When an O atom (bonded to 1 In and 2 Ga; 3.84 Å from the defect) at an O vacancy holding one H (charge +1; as H on metal; the missing O was bonded to 1 In and 2 Ga; nearest metals Ga at 1.8 Å, Ga at 1.9 Å, In at 2.1 Å, Ga at 3.0 Å and Ga at 3.3 Å) in non-crystalline In-Ga oxide of metal composition In:Ga = 1:2 is calculated with r²SCAN (remark: not checked against measurements; a learned potential made the glass; without the cell's charged background, about 0.2 eV higher per unit of positive charge; with the core hole its sign may differ), the initial-state O 1s binding-energy shift (relative to its element's mean in the defect-free film) is -0.62 eV and the initial-state O 1s binding-energy shift (relative to the same atom without the defect) is -0.06 eV. We ran r²SCAN on an O atom (bonded to 2 Ga and 1 Zn; 3.25 Å from the defect) at interstitial H (charge +1; as a hydroxyl; nearest metals Ga at 2.3 Å, Ga at 2.3 Å, Zn at 2.4 Å, Ga at 2.7 Å and Zn at 3.0 Å) in non-crystalline Ga-Zn oxide of metal composition Ga:Zn = 1:1 (remark: not checked against measurements; a learned potential made the glass; includes a lasting rearrangement of the glass; without the cell's charged background, about 0.2 eV higher per unit of positive charge; with the core hole its sign may differ) and found that its initial-state O 1s binding-energy shift (relative to its element's mean in the defect-free film) is 0.05 eV and its initial-state O 1s binding-energy shift (relative to the same atom without the defect) is -0.04 eV. We ran r²SCAN on an O atom (bonded to 3 Ga; 2.74 Å from the defect) at an O vacancy holding one H (charge -1; as H on metal; the missing O was bonded to 2 Ga and 1 Zn; nearest metals Zn at 1.6 Å, Ga at 1.7 Å, Ga at 1.9 Å, Ga at 3.2 Å and Ga at 3.2 Å) in amorphous 1:4:1 indium-gallium-zinc oxide (remark: not checked against measurements; a learned potential made the glass; metals trap two of the electrons, and in HSE06 such forms are almost never as stable as charge +1; without the cell's charged background, about 0.2 eV higher per unit of positive charge; with the core hole its sign may differ) and found that its initial-state O 1s binding-energy shift (relative to its element's mean in the defect-free film) is 0.36 eV and its initial-state O 1s binding-energy shift (relative to the same atom without the defect) is -0.22 eV. When an O atom (bonded to 3 Ga; 2.16 Å from the defect) at an O vacancy holding one H (charge +1; as H on metal; the missing O was bonded to 3 Ga; nearest metals Ga at 1.8 Å, Ga at 1.8 Å, Ga at 2.0 Å, Zn at 2.9 Å and Ga at 3.0 Å) in non-crystalline Ga-Zn oxide of metal composition Ga:Zn = 5:1 is calculated with r²SCAN (remark: not checked against measurements; a learned potential made the glass; without the cell's charged background, about 0.2 eV higher per unit of positive charge; with the core hole its sign may differ), the initial-state O 1s binding-energy shift (relative to its element's mean in the defect-free film) is -0.13 eV and the initial-state O 1s binding-energy shift (relative to the same atom without the defect) is 0.36 eV. We ran r²SCAN on an O atom (bonded to 1 In, 1 Ga and 2 Zn; 3.63 Å from the defect) at an O vacancy (charge 0; the missing O was bonded to 1 In and 3 Zn; nearest metals In at 1.4 Å, Zn at 1.9 Å, Zn at 2.0 Å, Zn at 2.2 Å and Zn at 3.2 Å) in amorphous 2:1:3 indium-gallium-zinc oxide (remark: not checked against measurements; a learned potential made the glass; with the core hole its sign may differ) and found that its initial-state O 1s binding-energy shift (relative to its element's mean in the defect-free film) is 0.19 eV and its initial-state O 1s binding-energy shift (relative to the same atom without the defect) is 0.08 eV. When an O atom (bonded to 1 Ga and 3 Zn; 3.33 Å from the defect) at an O vacancy with one H 2.5 Å away (charge -1; as H on metal; the missing O was bonded to 2 Ga and 1 Zn; the metals nearest to the vacant site are Ga at 1.4 Å, Zn at 1.6 Å, Ga at 2.9 Å, Ga at 3.4 Å and Zn at 3.4 Å) in amorphous In-Ga-Zn oxide (In:Ga:Zn = 2:3:1) is calculated with r²SCAN (remark: not checked against measurements; a learned potential made the glass; metals trap two of the electrons, and in HSE06 such forms are almost never as stable as charge +1; without the cell's charged background, about 0.2 eV higher per unit of positive charge; with the core hole its sign may differ), the initial-state O 1s binding-energy shift (relative to its element's mean in the defect-free film) is 0.24 eV and the initial-state O 1s binding-energy shift (relative to the same atom without the defect) is -0.37 eV. When an O atom (bonded to 2 In and 2 Zn; to 2 In and 3 Zn without the defect; 3.20 Å from the defect) at an O vacancy holding one H (charge +1; as H on metal; the missing O was bonded to 2 In and 2 Zn; nearest metals Zn at 1.9 Å, In at 2.0 Å, Zn at 2.3 Å, In at 2.4 Å and Zn at 3.3 Å) in non-crystalline In-Zn oxide of metal composition In:Zn = 1:2 is calculated with r²SCAN (remark: not checked against measurements; a learned potential made the glass; without the cell's charged background, about 0.2 eV higher per unit of positive charge; with the core hole its sign may differ), the initial-state O 1s binding-energy shift (relative to its element's mean in the defect-free film) is -0.65 eV and the initial-state O 1s binding-energy shift (relative to the same atom without the defect) is -0.04 eV. When an O atom (of a hydroxyl; neighbours Ga at 1.94 Å (which has 5 O), Ga at 2.03 Å (6 O), Zn at 2.10 Å (4 O); H at 0.973 Å; 0.97 Å from the defect) at interstitial H (charge +1; as a hydroxyl; nearest metals Ga at 2.5 Å, Zn at 2.6 Å, Zn at 2.7 Å, Ga at 2.8 Å and Zn at 3.0 Å) in amorphous Ga-Zn oxide (Ga:Zn = 1:2) is calculated with r²SCAN (remark: not checked against measurements; a learned potential made the glass; includes a lasting rearrangement of the glass; without the cell's charged background, about 0.2 eV higher per unit of positive charge; with the core hole its sign may differ), the initial-state O 1s binding-energy shift (relative to its element's mean in the defect-free film) is 1.02 eV and the initial-state O 1s binding-energy shift (relative to the same atom without the defect) is 1.19 eV.